First-principles data

Formula	Space group	Case	Theory	Remark	Result
CsRbCd2SbBi	Pmm2, orthorhombic	(1,1) superlattice	OFR2	doubtful: it includes the strain energy of another functional's geometry	ΔHf -0.4 eV/atom
BaMgSbH	P4/nmm	-	r2SCAN	-	average electron effective mass 0.45 m0
AcHFI	R3m, rhombohedral	-	LMBJ	-	hole eff. mass (directional harmonic avg.) 1.117 m0
ScCo2AlGa	Cmmm, orthorhombic	(1,1) superlattice	revTPSS	-	electronic density of states near the Fermi level (within about 0.4 eV) 0.667 states/eV per atom
Au2In2Sb	P-3m1, trigonal	-	PBEsol	-	ΔHf -0.1 eV/atom
NaSrHgBi	F-43m, cubic	-	HSE06	-	average electron effective mass 0.17 m0
TaWRh4Ni2	Amm2	1 + 1 superlattice	HSE06	-	average volume per atom 13 Å³ per atom
Cr2Mn3Al	P4/mmm, tetragonal	-	optB86b-vdW	-	ΔHf -0.2 eV/atom